We ran DFT (LDA) on K$_2$Na$_2$OSe in P4mm, no. 99 (+1.6% biaxial strain in the (100) plane) and found that its ΔE vs. the undeformed cell is 2.267 meV/atom and its mean in-plane stress σ$_∥$ (positive = tensile) is 1.124 GPa.